First-principles data

At the rev-vdW-DF2 level, atomic Si adsorbed on Si-terminated tetragonal MoSi2(112) precovered with 4.8 Si per nm² (surface cell area 1.24 nm²) (remark: this method missed its lab check on clean surfaces; an adsorbed state may be short-lived) shows a formation energy w.r.t. SiH₄(g) + H₂(g) of -0.22 eV and an adsorption energy penalty vs. the clean surface (positive = weaker binding) of -0.03 eV. At the RPBE//rev-vdW-DF2 level, CH3N(CH)CH3 adsorbed on Al/Ni-terminated NiAl(110) (remark: the same calculation in rev-vdW-DF2 missed its lab check) shows a ΔEf (vs. CH₄(g), NH₃(g), H₂(g)) of 4.48 eV. According to r²SCAN+rVV10//rev-vdW-DF2, OH adsorbed on Si-terminated ZrSi2(021) (axes c < a < b) (remark: the same calculation in rev-vdW-DF2 missed its lab check) has a formation energy w.r.t. H₂O(g) + H₂(g) of -1.59 eV. According to rev-vdW-DF2, CH₃NH on the Co/Si-terminated (110) surface of CoSi₂ (remark: this method missed its lab check) has a ΔEf (vs. CH₄(g), NH₃(g), H₂(g)) of -0.27 eV. According to rev-vdW-DF2, the SiH₃–TiSi₂(131) adsorption system (Strukturbericht C54 substrate, Si/Ti termination, Miller indices in the a < b < c setting) (remark: this method missed its lab check) has a formation energy w.r.t. SiH₄(g) + H₂(g) of -1.44 eV. According to rev-vdW-DF2, OH_ads on rhodium (111) (remark: this method missed its lab check) has a formation energy w.r.t. H₂O(g) + H₂(g) of -0.02 eV. At the optB88-vdW//rev-vdW-DF2 level, CH* on O-precovered Ir(111), 5.8 O nm⁻² (surface cell area 1.03 nm²) (remark: the same calculation in rev-vdW-DF2 missed its lab check on clean surfaces) shows a formation energy w.r.t. CH₄(g) + H₂(g) of 0.96 eV and an adsorption energy penalty vs. the clean surface (positive = weaker binding) of 0.47 eV. According to rev-vdW-DF2, the SiHN(CH₃)₂ adsorbate on the Si termination of TiSi(210) (axis convention b < c < a) (remark: this method missed its lab check) has an E_f (vs. CH₄(g), NH₃(g), SiH₄(g), H₂(g)) of 0.32 eV. At the rev-vdW-DF2 level, AlH₂_ads on copper (111) (remark: this method missed its lab check; some starts fell apart, so it may be short-lived) shows a reaction energy for formation from Al(s) and H₂(g) of -0.25 eV. According to DD-PBE0, a substitutional fluorine impurity (F_O) in an amorphous oxide of In and Ga in the atomic ratio 1:1 (where the host O had bonds of 1.84 Å to Ga and 2.02 and 2.21 Å to In, Fermi level at the bottom of the conduction band, with respect to 1/2 F₂ and 1/2 O₂) (remark: a learned potential made the glass; not checked against measurements; one site in one model) has a defect formation energy, q = +1 of -0.52 eV and a defect formation energy, q = -1 of -0.03 eV. According to optB88-vdW//rev-vdW-DF2, surface-bound SiN(CH₃)₂ on silicon-terminated NbSi₂(101̄2) (remark: the same calculation in rev-vdW-DF2 missed its lab check) has an E_f (vs. CH₄(g), NH₃(g), SiH₄(g), H₂(g)) of 0.49 eV. According to DFT-r2SCAN, an O vacancy holding one H in amorphous InGaZnO4 (cooled at 3 K/ps) (mean over sites, Fermi level at the conduction band minimum, against ½O2 and ½H2) (remark: a learned potential made the glass; not checked against measurements) has a defect formation energy, q = +1 of 3.08 eV. According to DD-PBE0, interstitial F in a non-crystalline In-Ga-Zn mixed oxide (In:Ga:Zn = 1:3:6 by moles of metal) (at a site where it rests at charge -1 as a fluoride ion, with F bonded to Zn at 2.06 Å, Ga at 2.17 Å, Zn at 2.19 Å, Zn at 2.37 Å, Fermi level at the conduction band minimum, against ½F2) (remark: a learned potential made the glass; not checked against measurements; one site in one model) has a defect formation energy, q = -1 of -3.39 eV. According to rev-vdW-DF2, Ta(cyclo[CCHCHCHCH])(CO)4 adsorbed on Al-terminated Al3Ta(110) (remark: this method missed its lab check) has an E_f (vs. Ta(s), CH₄(g), H₂O(g), H₂(g)) of 11.81 eV. At the HISS level, an N vacancy near the interface of a SiO₂ layer on the polar faces of GaN (1.3 Å into the GaN from interface 1, the Ga face, (0001), of GaN against SiO2, at a site bonded to 4 Ga, Fermi level at the VBM of GaN, against N2 molecules) (remark: one site in one model; the defect moves or rebonds away from this site; not checked against measurements) shows a formation energy (q = +1) of 0.09 eV. According to r²SCAN+rVV10//rev-vdW-DF2, SiH2OC(CH3)(CHC(CH3)(O)) adsorbed on Si-terminated MnP-type RhSi(011) (axes b < a < c) (remark: the same calculation in rev-vdW-DF2 missed its lab check) has an E_f (vs. CH₄(g), H₂O(g), SiH₄(g), H₂(g)) of 2.29 eV.